Compound  Case  Theory  Remark  Distance from Hf to its nearest bonded O neighbour [Å]  Length of the longest hafnium–oxygen bond [Å]  Length of the Hf-O bond to the adsorbed species [Å]
OH-terminated m-HfO<sub>2</sub>(-111) (terminal OH: 2.3 nm⁻², bridging OH: 2.3 nm⁻²)  surface Hf atom (bonded to 6 O, and to O of the adsorbate; 2.0 Å below the adsorbate-free surface's top heavy atom; one of 2 alike) beside intact adsorbed Hf(OMe)4, coverage 0.76 per nm²  r2SCAN+rVV10  a bond of the surface opens  2.03  2.20  2.12